Calculated properties

Calculations on S on O's site in InGaZnO4 in P2/m (with its cations ordered, on the O site with 1 Ga + 3 In neighbours at a mean 2.15 Å, net spin 1 μB at charge +5 and 0 μB at charge +4, in a metastable form at charge +4) with HSE06 (remark: it has rearranged away from the named sites; one charge is never the lowest (negative U); an unsure charge correction) yield a transition level (+5/+4) above E_v of 0.27 eV and a transition level (+5/+4) below E_c of 2.75 eV.